Computed values

| formula | case | functional | remark | harmonic wavenumber of the guest with the glass held still (highest mode) [cm-1] | harmonic wavenumber of the guest with the glass held still (2nd highest mode) [cm-1] | harmonic wavenumber of the guest with the glass held still (3rd highest mode) [cm-1] | harmonic wavenumber of the guest with the glass held still (4th highest mode) [cm-1] | harmonic wavenumber of the guest with the glass held still (5th highest mode) [cm-1] | harmonic wavenumber of the guest with the glass held still (6th highest mode) [cm-1] |
|---|---|---|---|---|---|---|---|---|---|
| SiN:H (amorphous, H content 20 at.%, model Si44N62H26) | one N2 molecule, at rest in the deepest energy well of a single cell, centered 2.23 Å from the closest atom of the undisturbed matrix, with a closest contact of 2.23 Å between N and H | r2SCAN+rVV10 | the glass is a bond-switching model; for the intact gas, which may also react with the glass | 2470 | 210 | 200 | 150 | 140 | 80 |